Calculated properties

| Compound | Symmetry | Theory | Magnetic moment [μB per atom] |
|---|---|---|---|
| Cu2ZnPdO4 | Cmmm, No. 65 | r2SCAN+U | 0.0 |
| Mg4Cd3ZnTe8 | P-4, No. 81 | r2SCAN+rVV10 | 0.0 |
| YMoN2 | Pnma, No. 62 | r2SCAN | 0.0 |
| Al3Te5 | P-1, No. 2 | r2SCAN | 0.0 |
| Na2MgTe2 | Cmc2_1, No. 36 | r2SCAN | 0.0 |
| InSi4P | C2, No. 5 | r2SCAN | 0.0 |
| NiRhIn2 | Fm-3m, No. 225 | r2SCAN+rVV10 | 0.0 |
| Sc2CO | R-3m, No. 166 | r2SCAN+rVV10 | 0.0 |